At the r2SCAN level, the (Zn_{Cu}–v_{O}) defect complex in cubic copper oxide (Cu₂O) [Pn3̄m, No. 224] (charge state +1) shows a Cu Bader charge averaged over 3 atoms located 1.9 Å from the center of the defect of 0.26 e, a Bader charge on a single O atom at 2.7 Å from the defect centre of -1.14 e, a Cu Bader charge averaged over 6 atoms located 3.2 Å from the center of the defect of 0.56 e, a Bader charge on a single O atom at 3.7 Å from the defect centre of -1.10 e, a Cu Bader charge averaged over 3 atoms located 3.8 Å from the center of the defect of 0.55 e and a Bader charge on a single Cu atom at 4.1 Å from the defect centre of 0.57 e.
At the r²SCAN on r²SCAN+rVV10 geometries level, a surface Cu atom (bonded to 9 Cu, and to C of the adsorbate; 0.2 Å above the adsorbate-free surface's top heavy atom; one of 2 alike) beside intact adsorbed RuCpEt(CO)2 on clean (111) surface of copper (areal coverage of 1.14 per square nanometer) shows a ground-state q_Bader(Cu) of 0.07 e and a Bader charge of Cu with the core hole (hole charge included) of 0.54 e.